When CO precursor or reactant on an unpassivated cubic TaN (100) surface, distorted (associative (non-dissociative) adsorption at 0.65 nm⁻²) is calculated with rev-vdW-DF2 (remark: the thin slab distorts; the surface is metastable, as it has a lower form; at best metastable, as a reacted form is lower in r2SCAN+rVV10; a bond of the surface opens), the shortest bond from adsorbate C to surface N is 1.20 angstrom.

When CH3 adsorbate on TiN(111) capped with a saturated NH layer in place of the next N layer (associative (non-dissociative) adsorption at 1.08 nm⁻²) is calculated with rev-vdW-DF2 (remark: an idealized termination; at best metastable, as a reacted form is lower in r2SCAN+rVV10; a bond of the surface opens), the shortest bond from adsorbate C to surface N is 1.44 angstrom.